Calculated properties

monoclinic hafnium oxide (P2<sub>1</sub>/c, No. 14), oxygen-site nitrogen neighboring hafnium-site niobium, charge +1, spin 1/2, on the O site with 3 Hf at a mean 2.08 Å, about C1 symmetry, nucleus: Hf with 6 O at 2.04 to 2.24 Å and 1 N at 2.17 Å, 2.17 Å from the atom with the most spin | HSE06 (remark: hardly checked against measurements for such a metal; this charge is never the stable one; the isotropic part lacks core polarization) | isotropic hyperfine coupling constant of ¹⁷⁷Hf: -18.0 MHz | axial part (A∥ − A<sub>iso</sub>)/2 of the ¹⁷⁷Hf hyperfine tensor: 1.11 MHz
HfZrO4 (Pc), Al on Zr's site next to Ta on Hf's site, polar orthorhombic phase, Hf and Zr in alternate (001) planes, charge +1, spin 1/2, about C1 symmetry, nucleus: Hf with 7 O at 2.01 to 2.32 Å, 2.32 Å from the atom with the most spin | r²SCAN on HSE06 geometries (remark: hardly checked against measurements for such a metal; a lower, rearranged state exists; the isotropic part lacks core polarization) | isotropic hyperfine coupling constant of ¹⁷⁷Hf: -10.7 MHz | axial part (A∥ − A<sub>iso</sub>)/2 of the ¹⁷⁷Hf hyperfine tensor: -0.18 MHz